Calculated properties

crystal	case	theory	average nearest-neighbor distance [Å]	smallest first-neighbour distance of hafnium [Å]	longest Hf bond length in the first coordination shell [Å]
ferroelectric orthorhombic HfO2	-3% biaxial strain in (001), no Poisson relaxation	DFT-r2SCAN	2.026	1.996	2.177